Relaxed structures from a DFT study of H on N's site at the threading edge (a-type) dislocation in AlN (P63mc)

They can include metastable forms and reference structures, such as a clean host or a free molecule. Learned potentials proposed many of the starting structures, and made any amorphous part.

The defect in the perfect supercell (Al336HN335), relaxed in r2SCAN:
672
Lattice="17.088 -18.8346 0 20.1949 18.8346 0 0 0 9.9566" pbc="T T T"
Al 3.031 1.779 0.021
Al 17.132 -17.044 0.079
N 15.529 -14.34 1.898
N 18.634 -14.345 1.889
N 21.747 -14.345 1.875
N 10.874 -11.659 1.889
N 13.979 -11.656 1.891
N 17.085 -11.655 1.891
N 20.193 -11.656 1.887
N 23.301 -11.657 1.883
N 9.32 -8.968 1.886
N 12.427 -8.967 1.888
N 15.533 -8.966 1.888
N 18.64 -8.966 1.887
N 21.747 -8.966 1.886
N 24.854 -8.967 1.884
N 7.767 -6.278 1.884
N 10.873 -6.277 1.885
N 13.98 -6.276 1.887
N 17.087 -6.276 1.887
N 20.194 -6.276 1.886
N 23.301 -6.276 1.885
N 26.408 -6.277 1.885
N 29.515 -6.277 1.884
N 6.214 -3.588 1.881
N 9.32 -3.587 1.884
N 12.426 -3.586 1.885
N 15.533 -3.586 1.885
N 18.64 -3.586 1.886
N 21.748 -3.586 1.885
N 24.855 -3.586 1.885
N 27.962 -3.586 1.885
N 31.069 -3.586 1.884
N 1.559 -0.9 1.887
N 4.668 -0.898 1.873
N 7.767 -0.896 1.883
N 10.873 -0.895 1.884
N 13.98 -0.895 1.885
N 17.087 -0.895 1.885
N 20.194 -0.895 1.885
N 23.301 -0.896 1.885
N 26.409 -0.896 1.886
N 29.516 -0.896 1.886
N 32.622 -0.895 1.886
N 35.726 -0.888 1.877
N 3.12 1.806 1.919
N 6.219 1.798 1.881
N 9.32 1.795 1.883
N 12.426 1.795 1.884
N 15.533 1.795 1.884
N 18.64 1.795 1.885
N 21.748 1.795 1.885
N 24.855 1.795 1.885
N 27.962 1.794 1.887
N 31.068 1.795 1.889
N 34.169 1.797 1.895
N 7.764 4.486 1.884
N 10.872 4.486 1.884
N 13.979 4.486 1.884
N 17.086 4.485 1.884
N 20.194 4.485 1.884
N 23.301 4.485 1.885
N 26.409 4.485 1.886
N 29.516 4.485 1.889
N 32.622 4.486 1.894
N 9.319 7.176 1.884
N 12.426 7.176 1.884
N 15.533 7.176 1.883
N 18.64 7.176 1.883
N 21.748 7.175 1.883
N 24.855 7.175 1.884
N 27.962 7.175 1.886
N 10.873 9.867 1.884
N 13.98 9.867 1.883
N 17.087 9.867 1.881
N 20.194 9.866 1.881
N 23.301 9.865 1.882
N 26.409 9.864 1.884
N 15.534 12.558 1.881
N 18.641 12.558 1.877
N 21.747 12.556 1.879
N 24.856 12.553 1.881
N 17.088 15.25 1.879
N 20.196 15.249 1.861
N 23.304 15.235 1.877
N 17.047 -17.013 1.971
Al 3.12 -1.804 2.449
Al 1.541 0.908 2.44
Al 20.186 17.037 2.447
Al 13.98 -15.245 2.486
Al 17.077 -15.225 2.507
Al 20.195 -15.227 2.472
Al 12.427 -12.554 2.481
Al 18.639 -12.551 2.478
Al 21.748 -12.552 2.471
Al 15.531 -12.55 2.484
Al 10.874 -9.865 2.477
Al 13.98 -9.863 2.479
Al 17.087 -9.862 2.478
Al 20.194 -9.862 2.476
Al 23.301 -9.863 2.474
Al 26.408 -9.864 2.473
Al 9.32 -7.174 2.474
Al 12.426 -7.173 2.476
Al 15.533 -7.173 2.476
Al 18.64 -7.172 2.476
Al 21.748 -7.173 2.475
Al 24.855 -7.173 2.474
Al 27.962 -7.174 2.473
Al 4.662 -4.489 2.471
Al 7.767 -4.484 2.472
Al 10.873 -4.483 2.474
Al 13.98 -4.483 2.475
Al 17.087 -4.482 2.475
Al 20.194 -4.482 2.475
Al 23.301 -4.483 2.474
Al 26.408 -4.483 2.474
Al 29.516 -4.483 2.473
Al 6.215 -1.795 2.472
Al 9.32 -1.793 2.473
Al 12.426 -1.792 2.474
Al 15.533 -1.792 2.474
Al 18.64 -1.792 2.474
Al 21.748 -1.792 2.474
Al 24.855 -1.792 2.474
Al 27.962 -1.793 2.475
Al 31.069 -1.793 2.474
Al 34.176 -1.792 2.47
Al 4.674 0.892 2.465
Al 7.768 0.898 2.473
Al 10.872 0.898 2.473
Al 13.979 0.898 2.474
Al 17.086 0.898 2.474
Al 20.194 0.898 2.474
Al 23.301 0.898 2.474
Al 26.409 0.898 2.475
Al 29.515 0.898 2.477
Al 32.619 0.899 2.48
Al 35.709 0.899 2.501
Al 6.211 3.589 2.473
Al 9.318 3.589 2.473
Al 12.425 3.589 2.473
Al 15.533 3.589 2.473
Al 18.64 3.589 2.473
Al 21.748 3.588 2.474
Al 24.855 3.588 2.475
Al 27.962 3.588 2.476
Al 31.069 3.589 2.48
Al 7.765 6.28 2.473
Al 10.872 6.279 2.473
Al 13.98 6.279 2.473
Al 17.087 6.279 2.472
Al 20.194 6.279 2.472
Al 23.301 6.279 2.473
Al 26.408 6.279 2.475
Al 29.515 6.279 2.477
Al 12.427 8.97 2.473
Al 15.534 8.97 2.471
Al 18.64 8.97 2.471
Al 21.747 8.969 2.471
Al 24.855 8.969 2.473
Al 27.962 8.969 2.475
Al 13.981 11.661 2.472
Al 17.088 11.661 2.469
Al 20.194 11.66 2.468
Al 23.301 11.659 2.469
Al 26.409 11.658 2.472
Al 15.535 14.352 2.471
Al 18.642 14.352 2.462
Al 21.748 14.35 2.465
N 3.124 -1.808 4.338
N 20.17 17.024 4.333
N 13.984 -15.248 4.387
N 17.089 -15.239 4.403
N 20.195 -15.22 4.358
N 12.428 -12.556 4.381
N 15.534 -12.556 4.385
N 21.749 -12.55 4.372
N 18.64 -12.55 4.378
N 10.874 -9.866 4.377
N 13.981 -9.865 4.379
N 17.087 -9.863 4.378
N 20.194 -9.862 4.375
N 23.301 -9.862 4.374
N 26.407 -9.864 4.373
N 9.321 -7.175 4.374
N 12.427 -7.174 4.376
N 15.533 -7.173 4.376
N 18.64 -7.172 4.376
N 21.748 -7.172 4.375
N 24.855 -7.173 4.374
N 27.961 -7.174 4.373
N 4.662 -4.489 4.37
N 7.767 -4.485 4.372
N 10.873 -4.484 4.374
N 13.98 -4.483 4.375
N 17.087 -4.482 4.375
N 20.194 -4.482 4.375
N 23.301 -4.482 4.374
N 26.408 -4.483 4.374
N 29.515 -4.483 4.373
N 6.214 -1.795 4.372
N 9.32 -1.793 4.373
N 12.426 -1.792 4.374
N 15.533 -1.792 4.374
N 18.64 -1.792 4.374
N 21.748 -1.792 4.374
N 24.855 -1.792 4.375
N 27.962 -1.792 4.375
N 31.068 -1.792 4.375
N 34.171 -1.795 4.37
N 1.56 0.89 4.368
N 4.676 0.89 4.356
N 7.767 0.898 4.374
N 10.873 0.898 4.373
N 13.979 0.898 4.374
N 17.087 0.898 4.374
N 20.194 0.898 4.374
N 23.302 0.898 4.374
N 26.409 0.898 4.375
N 29.517 0.898 4.377
N 32.624 0.899 4.381
N 35.724 0.893 4.397
N 6.211 3.588 4.374
N 9.319 3.589 4.373
N 12.426 3.589 4.373
N 15.533 3.589 4.373
N 18.64 3.589 4.373
N 21.748 3.588 4.374
N 24.855 3.588 4.375
N 27.963 3.588 4.376
N 31.07 3.588 4.38
N 7.766 6.28 4.373
N 10.873 6.279 4.373
N 13.979 6.279 4.373
N 17.087 6.279 4.372
N 20.194 6.279 4.372
N 23.301 6.279 4.373
N 26.409 6.278 4.375
N 29.516 6.278 4.377
N 12.426 8.97 4.373
N 15.533 8.969 4.372
N 18.64 8.969 4.371
N 21.748 8.969 4.371
N 24.855 8.969 4.373
N 27.963 8.968 4.375
N 13.98 11.66 4.372
N 17.086 11.659 4.369
N 20.194 11.659 4.368
N 23.301 11.659 4.369
N 26.41 11.658 4.372
N 18.637 14.346 4.363
N 21.747 14.35 4.366
N 15.533 14.35 4.37
Al 17.093 -17.044 4.949
Al 1.547 -0.939 4.868
Al 3.131 1.813 4.892
Al 15.534 -14.348 4.983
Al 18.643 -14.34 4.973
Al 21.75 -14.342 4.963
Al 10.874 -11.659 4.967
Al 13.981 -11.658 4.971
Al 17.087 -11.656 4.97
Al 20.195 -11.655 4.964
Al 23.302 -11.656 4.963
Al 9.32 -8.968 4.965
Al 12.427 -8.968 4.966
Al 15.533 -8.966 4.967
Al 18.64 -8.966 4.966
Al 21.748 -8.966 4.964
Al 24.855 -8.966 4.963
Al 7.767 -6.278 4.962
Al 10.873 -6.277 4.964
Al 13.98 -6.276 4.965
Al 17.087 -6.276 4.965
Al 20.194 -6.276 4.964
Al 23.301 -6.276 4.964
Al 26.408 -6.276 4.963
Al 29.515 -6.277 4.962
Al 6.213 -3.589 4.96
Al 9.319 -3.587 4.962
Al 12.426 -3.586 4.963
Al 15.533 -3.586 4.964
Al 18.64 -3.586 4.964
Al 21.748 -3.586 4.964
Al 24.855 -3.586 4.963
Al 27.962 -3.586 4.963
Al 31.069 -3.587 4.962
Al 4.657 -0.898 4.956
Al 7.766 -0.896 4.962
Al 10.872 -0.896 4.963
Al 13.979 -0.895 4.963
Al 17.087 -0.895 4.963
Al 20.194 -0.895 4.963
Al 23.302 -0.895 4.964
Al 26.409 -0.896 4.964
Al 29.516 -0.896 4.965
Al 32.622 -0.897 4.965
Al 35.725 -0.904 4.961
Al 6.213 1.792 4.967
Al 9.319 1.795 4.963
Al 12.426 1.795 4.963
Al 15.533 1.795 4.963
Al 18.64 1.795 4.963
Al 21.748 1.795 4.963
Al 24.855 1.795 4.964
Al 27.963 1.795 4.966
Al 31.07 1.795 4.969
Al 34.176 1.794 4.981
Al 7.765 4.485 4.962
Al 10.872 4.485 4.962
Al 13.979 4.486 4.962
Al 17.086 4.485 4.962
Al 20.194 4.485 4.962
Al 23.301 4.485 4.963
Al 26.409 4.485 4.965
Al 29.516 4.485 4.967
Al 32.624 4.485 4.971
Al 9.319 7.176 4.962
Al 12.426 7.176 4.962
Al 15.533 7.176 4.961
Al 18.64 7.176 4.961
Al 21.748 7.175 4.962
Al 24.855 7.175 4.963
Al 27.962 7.175 4.965
Al 10.873 9.867 4.962
Al 13.98 9.867 4.961
Al 17.087 9.866 4.96
Al 20.194 9.866 4.959
Al 23.301 9.865 4.96
Al 26.409 9.865 4.963
Al 15.534 12.557 4.96
Al 18.64 12.555 4.957
Al 21.748 12.556 4.957
Al 24.856 12.554 4.961
Al 17.087 15.246 4.957
Al 20.19 15.241 4.95
Al 23.305 15.245 4.957
N 1.527 -0.985 6.731
N 3.143 1.839 6.773
N 17.143 -17.075 6.885
N 15.547 -14.363 6.881
N 18.642 -14.346 6.87
N 21.749 -14.342 6.863
N 10.876 -11.66 6.867
N 13.984 -11.663 6.87
N 17.087 -11.659 6.869
N 20.193 -11.656 6.865
N 23.301 -11.656 6.863
N 9.321 -8.969 6.864
N 12.428 -8.969 6.866
N 15.534 -8.968 6.867
N 18.64 -8.967 6.866
N 21.747 -8.966 6.864
N 24.854 -8.967 6.863
N 7.767 -6.277 6.862
N 10.874 -6.278 6.864
N 13.98 -6.277 6.865
N 17.087 -6.277 6.865
N 20.194 -6.276 6.864
N 23.301 -6.276 6.864
N 26.408 -6.277 6.863
N 29.515 -6.277 6.862
N 6.212 -3.586 6.86
N 9.319 -3.587 6.862
N 12.426 -3.586 6.863
N 15.533 -3.586 6.864
N 18.64 -3.586 6.864
N 21.748 -3.586 6.864
N 24.855 -3.586 6.864
N 27.962 -3.586 6.863
N 31.069 -3.586 6.862
N 4.646 -0.892 6.859
N 7.762 -0.896 6.861
N 10.871 -0.896 6.863
N 13.979 -0.896 6.863
N 17.087 -0.896 6.863
N 20.194 -0.895 6.863
N 23.302 -0.896 6.864
N 26.409 -0.896 6.864
N 29.517 -0.895 6.865
N 32.624 -0.895 6.865
N 35.728 -0.899 6.86
N 6.204 1.79 6.869
N 9.316 1.794 6.864
N 12.424 1.795 6.863
N 15.532 1.795 6.863
N 18.64 1.795 6.863
N 21.748 1.795 6.863
N 24.856 1.794 6.864
N 27.965 1.794 6.866
N 31.076 1.794 6.869
N 34.196 1.791 6.88
N 7.764 4.485 6.862
N 10.871 4.485 6.862
N 13.979 4.485 6.862
N 17.086 4.485 6.862
N 20.194 4.485 6.862
N 23.302 4.485 6.863
N 26.41 4.484 6.864
N 29.518 4.484 6.867
N 32.628 4.482 6.871
N 9.319 7.176 6.862
N 12.426 7.176 6.862
N 15.533 7.176 6.862
N 18.64 7.176 6.861
N 21.748 7.175 6.861
N 24.855 7.175 6.863
N 27.963 7.175 6.865
N 10.873 9.867 6.862
N 13.98 9.867 6.861
N 17.087 9.866 6.86
N 20.194 9.865 6.859
N 23.302 9.865 6.86
N 26.409 9.865 6.862
N 15.533 12.557 6.86
N 18.639 12.554 6.858
N 21.748 12.554 6.856
N 24.855 12.555 6.86
N 17.087 15.248 6.858
N 20.188 15.234 6.852
N 23.304 15.248 6.859
Al 1.651 0.811 7.194
Al 20.195 -15.244 7.435
Al 4.659 -4.484 7.448
Al 6.204 -1.79 7.445
Al 6.21 3.586 7.45
Al 18.64 8.969 7.449
Al 21.748 8.969 7.45
Al 17.087 11.659 7.449
Al 20.194 11.66 7.446
Al 23.302 11.659 7.448
Al 18.638 14.347 7.445
Al 21.75 14.349 7.44
Al 15.534 14.351 7.449
Al 20.192 17.03 7.417
Al 17.106 -15.266 7.471
Al 13.987 -15.249 7.467
Al 12.429 -12.557 7.459
Al 15.539 -12.562 7.462
Al 18.641 -12.554 7.458
Al 21.747 -12.552 7.453
Al 10.874 -9.866 7.455
Al 13.982 -9.867 7.457
Al 17.087 -9.864 7.457
Al 20.194 -9.863 7.454
Al 23.301 -9.863 7.453
Al 26.407 -9.865 7.452
Al 9.32 -7.174 7.453
Al 12.427 -7.175 7.454
Al 15.533 -7.174 7.455
Al 18.64 -7.173 7.454
Al 21.747 -7.173 7.453
Al 24.855 -7.173 7.452
Al 27.961 -7.174 7.452
Al 7.765 -4.483 7.451
Al 10.872 -4.483 7.452
Al 13.979 -4.483 7.453
Al 17.087 -4.482 7.453
Al 20.194 -4.482 7.453
Al 23.301 -4.483 7.453
Al 26.409 -4.483 7.452
Al 29.516 -4.483 7.452
Al 3.087 -1.784 7.453
Al 9.316 -1.792 7.451
Al 12.425 -1.792 7.452
Al 15.533 -1.792 7.453
Al 18.64 -1.792 7.453
Al 21.748 -1.792 7.453
Al 24.855 -1.792 7.453
Al 27.963 -1.792 7.453
Al 31.071 -1.792 7.453
Al 34.177 -1.794 7.451
Al 4.632 0.901 7.46
Al 7.759 0.897 7.452
Al 10.87 0.898 7.452
Al 13.978 0.898 7.452
Al 17.086 0.898 7.452
Al 20.194 0.898 7.452
Al 23.302 0.898 7.453
Al 26.41 0.898 7.454
Al 29.52 0.898 7.455
Al 32.632 0.897 7.459
Al 35.756 0.89 7.468
Al 9.317 3.588 7.452
Al 12.425 3.588 7.452
Al 15.533 3.589 7.452
Al 18.64 3.589 7.452
Al 21.748 3.588 7.452
Al 24.856 3.588 7.453
Al 27.964 3.588 7.455
Al 31.072 3.588 7.458
Al 7.765 6.279 7.451
Al 10.872 6.279 7.451
Al 13.979 6.279 7.451
Al 17.087 6.279 7.451
Al 20.194 6.279 7.451
Al 23.301 6.279 7.452
Al 26.409 6.278 7.453
Al 29.517 6.278 7.456
Al 12.426 8.97 7.451
Al 15.533 8.97 7.45
Al 24.855 8.969 7.451
Al 27.962 8.969 7.453
Al 13.98 11.661 7.45
Al 26.408 11.659 7.451
H 2.397 0.29 8.556
N 20.173 -15.274 9.34
N 4.661 -4.487 9.348
N 6.21 -1.791 9.345
N 6.208 3.588 9.349
N 18.64 8.97 9.349
N 21.747 8.97 9.35
N 17.09 11.665 9.349
N 20.194 11.661 9.346
N 23.301 11.66 9.348
N 21.748 14.35 9.339
N 15.538 14.355 9.349
N 18.65 14.365 9.345
N 20.228 17.09 9.324
N 17.085 -15.255 9.368
N 13.981 -15.244 9.365
N 12.428 -12.556 9.359
N 15.535 -12.558 9.361
N 18.64 -12.559 9.358
N 21.741 -12.563 9.352
N 10.874 -9.865 9.355
N 13.981 -9.865 9.356
N 17.087 -9.865 9.356
N 20.193 -9.865 9.354
N 23.299 -9.866 9.352
N 26.407 -9.865 9.352
N 9.32 -7.174 9.352
N 12.427 -7.174 9.354
N 15.534 -7.174 9.355
N 18.64 -7.173 9.354
N 21.747 -7.174 9.353
N 24.854 -7.174 9.352
N 27.962 -7.174 9.351
N 7.766 -4.483 9.351
N 10.873 -4.483 9.352
N 13.98 -4.483 9.353
N 17.087 -4.483 9.353
N 20.194 -4.483 9.353
N 23.301 -4.483 9.353
N 26.409 -4.483 9.352
N 29.517 -4.482 9.352
N 3.101 -1.806 9.366
N 9.317 -1.792 9.351
N 12.425 -1.792 9.352
N 15.533 -1.792 9.352
N 18.64 -1.792 9.353
N 21.748 -1.792 9.353
N 24.856 -1.792 9.353
N 27.964 -1.792 9.353
N 31.074 -1.791 9.353
N 34.188 -1.785 9.351
N 4.623 0.911 9.371
N 7.755 0.899 9.352
N 10.869 0.899 9.352
N 13.978 0.899 9.352
N 17.086 0.899 9.352
N 20.194 0.898 9.352
N 23.302 0.898 9.353
N 26.41 0.898 9.354
N 29.52 0.898 9.355
N 32.632 0.9 9.358
N 35.757 0.914 9.366
N 9.316 3.588 9.352
N 12.425 3.589 9.351
N 15.532 3.589 9.351
N 18.64 3.589 9.351
N 21.748 3.589 9.352
N 24.855 3.588 9.353
N 27.963 3.588 9.355
N 31.071 3.588 9.358
N 7.764 6.278 9.351
N 10.872 6.279 9.351
N 13.979 6.28 9.351
N 17.087 6.28 9.351
N 20.194 6.279 9.351
N 23.301 6.279 9.351
N 26.409 6.278 9.353
N 29.516 6.278 9.355
N 12.427 8.97 9.351
N 15.534 8.971 9.35
N 24.855 8.969 9.351
N 27.963 8.968 9.353
N 13.982 11.662 9.35
N 26.409 11.658 9.35
Al 18.632 -14.355 9.946
Al 21.739 -14.362 9.934
Al 10.874 -11.659 9.946
Al 13.981 -11.659 9.947
Al 17.087 -11.659 9.948
Al 20.192 -11.659 9.944
Al 23.298 -11.662 9.94
Al 9.32 -8.968 9.943
Al 12.427 -8.968 9.944
Al 15.534 -8.967 9.945
Al 18.64 -8.967 9.944
Al 21.747 -8.968 9.942
Al 24.853 -8.968 9.941
Al 7.766 -6.277 9.94
Al 10.873 -6.277 9.942
Al 13.98 -6.277 9.943
Al 17.087 -6.276 9.943
Al 20.194 -6.276 9.943
Al 23.301 -6.277 9.942
Al 26.408 -6.277 9.941
Al 29.516 -6.277 9.94
Al 6.211 -3.586 9.937
Al 9.319 -3.586 9.94
Al 12.426 -3.586 9.942
Al 15.533 -3.586 9.942
Al 18.64 -3.586 9.942
Al 21.748 -3.586 9.942
Al 24.855 -3.586 9.942
Al 27.963 -3.586 9.941
Al 31.071 -3.585 9.94
Al 4.657 -0.898 9.934
Al 7.763 -0.895 9.939
Al 10.871 -0.896 9.941
Al 13.979 -0.895 9.941
Al 17.086 -0.895 9.942
Al 20.194 -0.895 9.942
Al 23.302 -0.895 9.942
Al 26.41 -0.896 9.942
Al 29.518 -0.896 9.943
Al 32.629 -0.894 9.943
Al 35.743 -0.878 9.936
Al 1.574 -0.819 9.931
Al 6.198 1.797 9.942
Al 9.313 1.794 9.94
Al 12.424 1.795 9.941
Al 15.532 1.795 9.941
Al 18.64 1.795 9.941
Al 21.748 1.795 9.941
Al 24.856 1.795 9.942
Al 27.964 1.794 9.943
Al 31.074 1.795 9.946
Al 7.762 4.484 9.94
Al 10.871 4.485 9.941
Al 13.979 4.486 9.94
Al 17.086 4.486 9.94
Al 20.194 4.485 9.94
Al 23.301 4.485 9.941
Al 26.409 4.485 9.943
Al 29.516 4.485 9.945
Al 9.318 7.176 9.94
Al 12.426 7.176 9.94
Al 15.533 7.177 9.94
Al 18.64 7.176 9.939
Al 21.747 7.176 9.94
Al 24.855 7.175 9.941
Al 27.962 7.175 9.943
Al 10.873 9.867 9.94
Al 13.98 9.868 9.94
Al 17.088 9.869 9.938
Al 20.194 9.867 9.937
Al 23.301 9.866 9.939
Al 26.409 9.865 9.941
Al 15.536 12.56 9.938
Al 18.645 12.565 9.935
Al 21.747 12.558 9.935
Al 24.856 12.555 9.938
Al 23.3 15.239 9.938
Al 17.092 15.254 9.937
Al 20.211 15.268 9.921
Al 15.534 -14.351 9.954
Al 34.187 1.798 9.951
Al 32.622 4.486 9.95
